[rVV10] monoclinic ordered GeS₀.₅Te₀.₅Se in Cm, monoclinic (remark: doubtful: the gap is so narrow that the bands may be inverted): mean electron effective mass = 0.41 m_e
[DFT-PBEsol] K6B2As3P in P1: mean electron effective mass = 0.57 m_e
[DFT (LDA)] Au2AsPSe8 in P1: mean electron effective mass = 0.50 m_e
[rVV10] trigonal Ca1 O8 Tc2 in P3̄m1, trigonal: mean electron effective mass = 1.85 m_e
[DFT (LDA)] triclinic Al2 Ca1 Ga2 O7 in P1̄, triclinic: mean electron effective mass = 0.40 m_e
[DFT (LDA)] TlInSe2O6F2 in Pm: mean electron effective mass = 0.70 m_e
[TASK] rhombohedral Al1 B2 Ga2 N5 in R3m, rhombohedral: mean electron effective mass = 0.41 m_e
[DFT-r2SCAN] Cs4Mg2Cd2As3P in Fmm2: mean electron effective mass = 0.23 m_e
[DFT-PBEsol] monoclinic Cs1 I2 In1 in C2/c, monoclinic (remark: doubtful): mean electron effective mass = 0.45 m_e
[DFT-PBEsol] trigonal ordered LiBa₀.₅Ca₀.₅Sb in P3̄m1, trigonal (remark: doubtful: the gap is so narrow that the bands may be inverted): mean electron effective mass = 0.37 m_e
[r2SCAN+rVV10+SOC] CaCdBr2 in R-3m: mean electron effective mass = 0.39 m_e
[LAK] monoclinic ordered Cd₀.₂₅Mg₀.₇₅Se₀.₅S₀.₂₅Te₀.₂₅ in Cm, monoclinic: mean electron effective mass = 0.25 m_e